dipalladium silicide (space group P-62m), helium in an interstitial position, at 1 bar He, assuming no compound formation
functional: RPBE on rescaled r2SCAN geometries
remark: not checked against measurements
base-10 logarithm of the solid solubility of helium at 100 °C in atoms per matrix atom: -37.6
base-10 logarithm of the solid solubility of helium at 400 °C in atoms per matrix atom: -23.8
base-10 logarithm of the solid solubility of helium at 800 °C in atoms per matrix atom: -17.4